At the DFT-PBEsol level, P on the Si sublattice at the Σ3 (111)[1-10] symmetric tilt GB of CaF2-type NiSi2 (solute coverage of one atom per 0.88 nm²) (remark: not checked against measurements) shows a segregation energy from a substitutional site in bulk NiSi2 (negative if bound) (most stable site) of -0.79 eV.